Computed values

r²SCAN predicts that Pb₄La₂O₇ (space group P1̄, #2) has a computed Kane energy parameter of the lowest vertical band-to-band transition of 0.04 eV. r²SCAN+rVV10 gives ZnSb2O4 (space group P42/mbc) a mass density of 5.82 g/cm3, a formation energy with respect to competing phases of -10 meV per atom and an energy of cohesion of 4.19 eV atom⁻¹. r²SCAN+rVV10 gives ZnIn₅N₆ (space group P31m, #157) an E_f of -0.02 eV atom⁻¹. r²SCAN predicts that Pd₃S (space group Cmcm, #63) has a λ⟨ω²⟩ (r2SCAN, with any SOC correction) of 72 meV² and an ω_log of 12.6 meV.